Calculated properties

monoclinic NiAu₂AlO₆ (C2/c) / r²SCAN+U / minimum Ni–O interatomic distance 1.85 angstrom / minimum Al–O interatomic distance 1.90 angstrom / minimum Au–O interatomic distance 1.97 angstrom
LiAg2PdBr6 (P1) / r²SCAN+rVV10 / minimum Li–Br interatomic distance 2.47 angstrom / minimum Pd–Br interatomic distance 2.48 angstrom / minimum Ag–Br interatomic distance 2.60 angstrom
hexagonal Sr₅Al₆ (P-6m2) / DFT (r2SCAN) / minimum Al–Al interatomic distance 2.71 angstrom / minimum Sr–Al interatomic distance 3.32 angstrom
monoclinic Pd₈SbAs₂ (C2/m) / DFT (r2SCAN) / minimum Pd–As interatomic distance 2.43 angstrom / minimum Pd–Sb interatomic distance 2.65 angstrom
monoclinic Zn₅Ga₆ (C2/m) / DFT (r2SCAN) / minimum Zn–Ga interatomic distance 2.54 angstrom
hexagonal Ta₂Fe₃Ir (P6₃/mmc) / DFT (r2SCAN) / minimum Fe–Fe interatomic distance 2.35 angstrom / minimum Fe–Ir interatomic distance 2.51 angstrom / minimum Ta–Fe interatomic distance 2.85 angstrom
orthorhombic La₂RuP (Amm2) / DFT (r2SCAN) / minimum Ru–P interatomic distance 2.53 angstrom / minimum La–P interatomic distance 3.05 angstrom / minimum La–Ru interatomic distance 3.05 angstrom
monoclinic Sr₃Cu₂Ga₄ (C2/m) / DFT (r2SCAN) / minimum Cu–Ga interatomic distance 2.49 angstrom / minimum Sr–Cu interatomic distance 3.34 angstrom / minimum Sr–Ga interatomic distance 3.34 angstrom
Sc8IrIn3 (P63mc) / DFT (r2SCAN) / minimum Sc–Ir interatomic distance 2.62 angstrom / minimum Sc–In interatomic distance 2.89 angstrom
Ca4Pd3Ag (Pmm2) / DFT (r2SCAN) / minimum Pd–Ag interatomic distance 2.75 angstrom / minimum Pd–Pd interatomic distance 2.78 angstrom / minimum Ca–Pd interatomic distance 2.98 angstrom
HfVCo (Amm2) / DFT (r2SCAN) / minimum V–Co interatomic distance 2.40 angstrom / minimum Hf–Co interatomic distance 2.81 angstrom / minimum Hf–Hf interatomic distance 2.86 angstrom
orthorhombic Y₂MgCo₂ (Cmmm) / DFT (r2SCAN) / minimum Co–Co interatomic distance 2.22 angstrom / minimum Y–Co interatomic distance 2.90 angstrom / minimum Mg–Co interatomic distance 3.01 angstrom